Within r2SCAN+DMFT at 600 K, Sr2MnO3I (space group P4/nmm) (double counting: following, kelvin: 600) is found to have a share of the density of states projected onto magnetic ions at the poorer gap edge in dynamical mean-field theory (0 if there is no gap or a wide band sets it) of 58 %.

Within r2SCAN+DMFT at 600 K, In2Rh2O7 (space group Fd-3m) (double counting: following, kelvin: 600) is found to have a share of the density of states projected onto magnetic ions at the poorer gap edge in dynamical mean-field theory (0 if there is no gap or a wide band sets it) of 0.00 %.

L10 NiPd (double counting: fixed, kelvin: 600) was studied in r2SCAN+DMFT at 600 K with a fixed double counting, where its share of the density of states projected onto magnetic ions at the poorer gap edge in dynamical mean-field theory (0 if there is no gap or a wide band sets it) equals 0.00 %.

Within r2SCAN+DMFT at 600 K with a fixed double counting, bcc Fe (space group Im-3m) (double counting: fixed, kelvin: 600) is found to have a share of the density of states projected onto magnetic ions at the poorer gap edge in dynamical mean-field theory (0 if there is no gap or a wide band sets it) of 0.00 %.

niobium iron cobalt phosphide (Nb2Fe3Co9P7) (space group P-6, #174) (double counting: fixed, kelvin: 600) was studied in r2SCAN+DMFT at 600 K with a fixed double counting, where its share of the density of states projected onto magnetic ions at the poorer gap edge in dynamical mean-field theory (0 if there is no gap or a wide band sets it) equals 0.00 %.

iron cobalt gallium telluride (Fe2Co2GaTe) (space group P-6, #174) (double counting: fixed, kelvin: 600) was studied in r2SCAN+DMFT at 600 K with a fixed double counting, where its share of the density of states projected onto magnetic ions at the poorer gap edge in dynamical mean-field theory (0 if there is no gap or a wide band sets it) equals 0.00 %.

cobalt aluminum oxide (CoAl2O4) (space group Fd-3m, #227) (double counting: following, kelvin: 600) was studied in r2SCAN+DMFT at 600 K, where its share of the density of states projected onto magnetic ions at the poorer gap edge in dynamical mean-field theory (0 if there is no gap or a wide band sets it) equals 76 %.

iron tungsten nitride (FeWN2) (space group P63/mmc, #194) (double counting: following, kelvin: 600) was studied in PBEsol+DMFT at 600 K, where its share of the density of states projected onto magnetic ions at the poorer gap edge in dynamical mean-field theory (0 if there is no gap or a wide band sets it) equals 53 %.

Within r2SCAN+DMFT at 600 K, vanadium oxide (VO) (space group Pmmn, #59) (double counting: following, kelvin: 600) is found to have a share of the density of states projected onto magnetic ions at the poorer gap edge in dynamical mean-field theory (0 if there is no gap or a wide band sets it) of 92 %.

L10 FePd (double counting: fixed, kelvin: 600) was studied in r2SCAN+DMFT at 600 K with a fixed double counting, where its share of the density of states projected onto magnetic ions at the poorer gap edge in dynamical mean-field theory (0 if there is no gap or a wide band sets it) equals 0.00 %.

Within r2SCAN+DMFT at 600 K, cubic LaCuO3 (double counting: following, kelvin: 600) is found to have a share of the density of states projected onto magnetic ions at the poorer gap edge in dynamical mean-field theory (0 if there is no gap or a wide band sets it) of 0.00 %.

Within r2SCAN+DMFT at 600 K with a fixed double counting, titanium vanadium oxide (Ti3VO6) (space group R-3, #148) (double counting: fixed, kelvin: 600) is found to have a share of the density of states projected onto magnetic ions at the poorer gap edge in dynamical mean-field theory (0 if there is no gap or a wide band sets it) of 0.00 %.

intermetallic Co3Pt (space group P2/c, #13) (double counting: fixed, kelvin: 600) was studied in r2SCAN+DMFT at 600 K with a fixed double counting, where its share of the density of states projected onto magnetic ions at the poorer gap edge in dynamical mean-field theory (0 if there is no gap or a wide band sets it) equals 0.00 %.

Zr3NbMoMnGe3 (space group Immm, #71) (double counting: fixed, kelvin: 1200) was studied in r2SCAN+DMFT at 1200 K with a fixed double counting, where its share of the density of states projected onto magnetic ions at the poorer gap edge in dynamical mean-field theory (0 if there is no gap or a wide band sets it) equals 0.00 %.

Mn3Fe3Si2P (space group P-62m, #189) (double counting: fixed, kelvin: 600) was studied in r2SCAN+DMFT at 600 K with a fixed double counting, where its share of the density of states projected onto magnetic ions at the poorer gap edge in dynamical mean-field theory (0 if there is no gap or a wide band sets it) equals 0.00 %.

Within r2SCAN+DMFT at 1000 K with a fixed double counting, NiV3O6 (space group R3) (double counting: fixed, kelvin: 1000) is found to have a share of the density of states projected onto magnetic ions at the poorer gap edge in dynamical mean-field theory (0 if there is no gap or a wide band sets it) of 0.00 %.